Crystal & Case & Theory & Remark & Segregation energy relative to the film midplane, with E_seg < 0 meaning segregation is favourable [eV per Sc] \\
\hline
a free-standing (001) film of 6 cation layers cut from monoclinic (P21/c) ZrO2 & 2×1 cell, bare, doped with 2 Sc for Zr and 1 O vacancy per 54 Å² cell, dopants in the outermost cation layer & r2SCAN on r2SCAN+rVV10 geometries & the same calculation in r2SCAN+rVV10 missed its lab check; the doped film is only metastable with the dopants in the middle; includes a rearrangement of a face with the dopants in the middle & -0.669 \\